Calculated properties

intermetallic CaCdGa₃ (F222, no. 22)
functional: rev-vdW-DF2
electronic DOS in a window of about ±0.4 eV centered on the Fermi energy: 0.246 states/eV per atom

cesium lanthanum indium iodide (CsLaIn₂I₆) (R3, no. 146), biaxially strained by +1.6% in the (0001) plane, cell otherwise fixed
functional: LDA
total energy per atom referenced to zero strain: 2.156 meV/atom
mean in-plane normal stress in the tension-positive convention: 0.456 GPa

calcium gold aluminum silicide (Ca₃AuAl₃Si₂) (P6̄2m, no. 189)
functional: WC
calculated bandgap: 0.0 eV

intermetallic WRu₂Pd (P4/mmm, no. 123)
functional: r2SCAN
bulk resistivity at room temperature: 12 μΩ cm